Si4AsN3O2 in No. 9, P1 order with 31% unlike pairs by LDA (remark: doubtful: it includes the strain energy of another functional's geometry) → energy relative to the P1 order with 54% unlike pairs -59.92 meV/atom